- (110)-oriented PtGe2 surface (space group Fm-3m, cubic), 10.6 Å thick film: HSE06 electron work function 4.8 eV
- (100)-oriented W2CoPt surface (space group I4/mmm, tetragonal), 5.6 Å thick film: PBEsol electron work function 4.7 eV
- (001)-oriented KAs surface (space group P212121, orthorhombic), 17.3 Å thick film: PBEsol ionization energy 2.0 eV
- Ir3Rh (space group P4/mmm, tetragonal), Ni_Ir (next to 12 Ir), 1 in every 24 substituted: r2SCAN substitution energy 0.2 eV
- VSe5, Ti_V in a sheet, 1 in every 6 substituted: HISS (remark: doubtful: this k-mesh is coarse for a metal) electron work function 4.5 eV
- TiNb2Sb (space group P42/mmc), neutral Sb-on-Ti antisite, 32-atom cell, from the pure elements: r2SCAN defect formation energy 1.0 eV
- stishovite (SiO2), (110) slab, 8.9 Å thick film: MVS ionization energy 8.3 eV [experiment: SiO2 (amorphous): ionisation energy 9.4 eV]
- (11-20)-oriented BeZnS2 surface (space group Cm, monoclinic), 5.4 Å thick film: HSEsol theoretical energy gap 3.4 eV
- VNi2Al3 (space group P4/mmm): MACE-MPA-0 (machine-learned potential) lowest q = 0 optical phonon frequency ν_opt (minus sign if imaginary) 119.6 1/cm
- Sn5PbO8 (space group P2/m, monoclinic): HSE06 theoretical energy gap 0.6 eV
- (110)-oriented MgScNi surface (space group P4/mmm, tetragonal), 9.0 Å thick film: HSE06 electron work function 3.6 eV
- hexagonal FeGe (space group P6/mmm), Rh substituting for Ge (site 2 of 2), 1 in 18: r2SCAN density of states N(E) averaged over approximately E_F ± 0.4 eV 0.568 states/eV per atom, DOS spin polarization near E_F -9.01 %, net spin magnetic moment per cell 36.41 Bohr magnetons, maximum atom-resolved spin moment 2.182 Bohr magnetons
- Ti2WCu4Al (space group P21/m), (010) surface, 8.4 Å film: HISS theoretical energy gap 0.0 eV
- ordered AlP0.25As0.75 (space group Pm, monoclinic), neutral V_Al (site 3 of 4), 32-site supercell: rVV10 (remark: doubtful: the moment doesn't fit the electron count, so bands are partly filled on this k-mesh) net spin magnetic moment per cell 1.671 Bohr magnetons, maximum atom-resolved spin moment 0.192 Bohr magnetons
- V2Pt9Ag (space group P4/mmm), Ni substituting for Pt (site 1 of 4), 1 in 18: PBEsol density of states N(E) averaged over approximately E_F ± 0.4 eV 1.025 states/eV per atom, DOS spin polarization near E_F 22.00 %, maximum atom-resolved spin moment 0.462 Bohr magnetons
- NiSi (space group Pmmn, orthorhombic), Mg_Ni, 1 in every 16 substituted: OFR2 density of states N(E) averaged over approximately E_F ± 0.4 eV 0.343 states/eV per atom
- Co8B3C (space group C2/m, monoclinic): r2SCAN atomic volume 9 Å³/atom
- (11-20)-oriented YNiCuZn surface (space group R3m, rhombohedral), 8.3 Å thick film: rMS-RPBEl density of states N(E) averaged over approximately E_F ± 0.2 eV 0.594 states/eV per atom
- hexagonal diamond Si (space group P63/mmc, hexagonal), Au_Si, 1 in every 48 substituted: PBEsol (remark: doubtful) substitution energy 1.3 eV
- Bi5SbS3Te6 (space group Cm): r2SCAN+D3(BJ) cell parameter a 22.07 Å, cell length b 4.248 Å, c lattice constant 11.31 Å, crystal density 7.021 g cm⁻³, avg. NN distance r_NN 2.935 Å, cell angle beta (conventional cell) 115.2 deg
- (001)-oriented CaLaSi2 surface (space group Cmcm, orthorhombic), 16.4 Å thick film: MACE-MPA-0 (machine-learned potential) surface energy σ 1.0 J/m2
- (010)-oriented Mn2HfWO8 surface (space group Cmmm, orthorhombic), 3.5 Å thick film: PBEsol (remark: not the ground state) net magnetization 0.7 μ_B/atom
- Ta2Ru3Rh3 (space group Pm): r2SCAN+SOC (remark: doubtful: it includes the strain energy of another functional's geometry) mixing energy relative to TaRh3 and TaRu3 in the P63/mmc structure -5.337 meV per atom
- SnHgS2 (space group P3m1), As substituting for S (site 1 of 2), 1 in 18: HSE06 substitution energy 1.6 eV
- NaPdTl2F6 (space group I4/mmm, tetragonal): r2SCAN atomic volume 16 Å³/atom
- Fe2Si (space group P-3m1, trigonal), Cd_Si, 1 in every 12 substituted: PBEsol density of states N(E) averaged over approximately E_F ± 0.4 eV 0.773 states/eV per atom, DOS spin polarization near E_F 19.72 %, net spin magnetic moment per cell 23.27 Bohr magnetons, maximum atom-resolved spin moment 2.496 Bohr magnetons
- (100)-oriented La4RuIr surface (space group Cmmm, orthorhombic), 14.1 Å thick film: PBEsol surface energy σ 0.8 J/m2
- (11-20)-oriented ordered In0.75Ga0.25N surface (space group R-3m, rhombohedral), 6.4 Å thick film: r2SCAN theoretical energy gap 0.0 eV
- (110)-oriented Fe3Al2B2 surface (space group Cmmm, orthorhombic), 5.7 Å thick film: PBEsol net magnetization 0.5 μ_B/atom
- ordered Sn0.125Si0.875C (space group C2, monoclinic), neutral C_i, 48-site supercell: M06-HF theoretical ε(lowest unoccupied) − ε(highest occupied) 5.910 eV
- (100)-oriented Fe2Ni surface (space group Pnma, orthorhombic), 10.0 Å thick film: BLYP density of states N(E) averaged over approximately E_F ± 0.2 eV 0.910 states/eV per atom, DOS spin polarization near E_F -68.38 %, maximum atom-resolved spin moment 3.047 Bohr magnetons
- Sr2H2BrI (space group P4mm, tetragonal), neutral V_Sr (site 1 of 2), 24-atom host supercell, chemical potentials taken from the elemental phases: PBEsol defect formation energy 7.3 eV